Calculated properties

1. AgBi (Pmma): rSCAN (remark: doubtful) refractive index n (λ = 589 nm) 2.028
2. Sc4RuCuAgGa (R-3m), (2+2) SL: DFT-PBEsol calculated band gap Eg 0.00 eV
3. FeRuSi4 (P4/mmm), (1+1) SL: WC density of states N(E) averaged over approximately EF ± 0.4 eV 0.358 states/eV per atom
4. MoFePt2 (P4/mmm): DFT-PBEsol formation enthalpy -0.28 eV atom⁻¹
5. Hf2OsIn3 (P63/mmc): DFT-HSE06 calculated band gap Eg 0.00 eV
6. Mg2YGe2 (I4/mmm): PET-OMat-S (machine-learned potential) V/N 21.4 Å³/atom
7. Mg2Pd3Au3 (Pmm2), 1 + 1 superlattice: EAM (force field) V/N 17.0 Å³/atom
8. NbAs2 (C2/m): TM formation enthalpy -0.65 eV atom⁻¹